According to BLYP, LaYNi2Ge4 (Amm2) (+1.5% biaxial strain in the (001) plane, other dimensions held) has a density of states within about 0.2 eV of the Fermi level of 0.466 states/eV per atom. According to PET-OMat-S (machine-learned potential), La2Sb (I4/mmm) (biaxial ε_∥ = +1.2%, (001) plane) has an energy relative to the unstrained cell of 2.232 meV/atom and a mean in-plane stress, positive in tension of 0.880 GPa. At the PBEsol level, BaMgCdGa2 (F222) shows a volume of 24.5 Å³/atom. According to PBEsol+DMFT, Fe4IrAl5 (P4/mmm) (biaxial ε_∥ = +1.6%, (001) plane) has a largest lasting moment of a d shell in the paramagnet of 0.678 μB, a largest instantaneous moment of a d shell of 1.760 μB and a mass enhancement of the quasiparticles of 1.738. According to HSEsol, CrPt5 (Pm) (in the unit cell of CrAu5) has a magnetic moment of 0.21 μB/atom. At the r2SCAN level, SiF4 (C2/c) (remark: doubtful: it includes the strain energy of another functional's geometry) shows a formation energy of -3.29 eV/atom. According to HSE06, Zr3SSe2Te3 (P3m1) (remark: doubtful) has a calculated band gap of 0.27 eV. At the HSE06 level, TiNbRh2Cu (Ama2) shows a calculated band gap of 0.00 eV.